Ge2TaAsTe5 [P3m1]; r2SCAN+rVV10 (remark: doubtful: it includes the strain energy of another functional's geometry); formation energy -0.01 eV/atom
B2NSb [C2/m]; rVV10; formation energy 0.14 eV/atom
baddeleyite-type TiO2 [P21/c]; revPBE (remark: doubtful: it includes the strain energy of another functional's geometry); formation energy -2.76 eV/atom [experimental value: TiO2 (rutile, P42/mnm): formation enthalpy -945 kJ/mol, or -3.26 eV/atom (298.15 K)]
BaMnPBi [I4/mmm]; DFT (r2SCAN) (remark: doubtful: it includes the strain energy of another functional's geometry); formation energy -0.88 eV/atom
Hf5CN4 [R-3m]; MACE-MPA-0 (machine-learned potential); formation energy -1.68 eV/atom
KTiOSe [Pmm2]; DFT (LDA); formation energy -1.77 eV/atom
ordered Hg0.5Cd0.5Se [P63mc]; SevenNet-l3i5+D3(BJ) (machine-learned potential); formation energy -0.36 eV/atom
GeBi2S2Te2 [I-4m2]; PW91 (remark: doubtful: it includes the strain energy of another functional's geometry); formation energy -0.07 eV/atom
ordered ZnS0.8Se0.2 [Imm2]; TPSS (remark: doubtful: it includes the strain energy of another functional's geometry); formation energy -0.75 eV/atom
ordered Sb0.5P2.5Ga1.5Al0.5 [R3m]; LAK (remark: doubtful: it includes the strain energy of another functional's geometry); formation energy -0.34 eV/atom
NbWO4 [Cmmm]; DFT (PBE); formation energy -2.18 eV/atom
Hf2W2NbN5 [Cm]; DFT (r2SCAN) (remark: doubtful: it includes the strain energy of another functional's geometry); formation energy -1.02 eV/atom
Ta5TiC6 [Pmmm]; rev-vdW-DF2 (remark: doubtful: it includes the strain energy of another functional's geometry); formation energy -0.76 eV/atom
ordered In0.25Ga0.75 [P63/mmc]; DFT (PBEsol) (remark: doubtful: it includes the strain energy of another functional's geometry); formation energy 0.06 eV/atom
Ge3N4 [I-43d]; revTPSS (remark: doubtful: it includes the strain energy of another functional's geometry); formation energy 0.05 eV/atom [experimental value: Ge3N4 (phase not stated): formation enthalpy -65.3 kJ/mol, or -0.0967 eV/atom (298 K)]
ordered GeS0.5Te0.25Se0.25 [Pm]; DFT (LDA) (remark: doubtful: it includes the strain energy of another functional's geometry); formation energy -0.18 eV/atom